Task: estimate the r2SCAN+rVV10 result for pseudomorphic Ta on Pt(110) (remark: this method missed its lab check on wetting; the program warned about an electronic state; the slab's magnetism may be an artefact).
Answer: differential formation energy per atom of monolayer 1, unstrained bulk metal reference (wetting if negative) -0.93 eV, differential formation energy per atom of monolayer 2 (reference: unstrained bulk metal) 0.42 eV, differential formation energy per atom of monolayer 3 (reference: unstrained bulk metal) -0.05 eV, difference in surface energy between the 1 ML-covered and clean substrate, film atoms referenced to the bulk metal -1.37 J m-2, Eb(1 ML) = (E_slab + N E_atom − EML/slab)/N 9.24 eV and ΔE_bury per atom (first ML beneath one substrate layer) -1.27 eV

Q: What does RPBE give for a pseudomorphic Pd film on Mo(100) (remark: the same calculation in r2SCAN+rVV10 missed its lab check on wetting; this method wrongly makes the bulk metal magnetic)?
A: The differential formation energy per atom of monolayer 1, unstrained bulk metal reference (wetting if negative) is -0.88 eV, the differential formation energy per atom of monolayer 2 (reference: unstrained bulk metal) is -0.13 eV, the differential formation energy per atom of monolayer 3 (reference: unstrained bulk metal) is 0.18 eV and the difference in surface energy between the 1 ML-covered and clean substrate, film atoms referenced to the bulk metal is -1.39 J m-2.

Q: What does r2SCAN+rVV10 give for a pseudomorphic Al film on Ir(100) (remark: this method missed its lab check on wetting)?
A: The differential formation energy per atom of monolayer 1, unstrained bulk metal reference (wetting if negative) is -1.49 eV, the differential formation energy per atom of monolayer 2 (reference: unstrained bulk metal) is -0.22 eV, the differential formation energy per atom of monolayer 3 (reference: unstrained bulk metal) is -0.01 eV, the difference in surface energy between the 1 ML-covered and clean substrate, film atoms referenced to the bulk metal is -3.25 J m-2, the Eb(1 ML) = (E_slab + N E_atom − EML/slab)/N is 5.23 eV and the ΔE_bury per atom (first ML beneath one substrate layer) is -0.13 eV.

Task: estimate the r2SCAN+rVV10 result for pseudomorphic Ti on monolayer WSe2 (remark: this method missed its lab check on wetting).
Answer: differential formation energy per atom of monolayer 1, unstrained bulk metal reference (wetting if negative) 1.56 eV, differential formation energy per atom of monolayer 2 (reference: unstrained bulk metal) -0.07 eV, differential formation energy per atom of monolayer 3 (reference: unstrained bulk metal) 0.30 eV, difference in surface energy between the 1 ML-covered and clean substrate, film atoms referenced to the bulk metal 2.65 J m-2 and Eb(1 ML) = (E_slab + N E_atom − EML/slab)/N 3.32 eV